DFT results

Within DD-RSH-CAM, Rh_In in ordered In0.75Al0.25As (P-43m, cubic) (ordered phase of the alloy) is found to have a nearest-neighbour Rh–As distance, charge state -1 of 2.47 Å and a displacement of Rh from the lattice site in charge state -1 of 0.01 Å.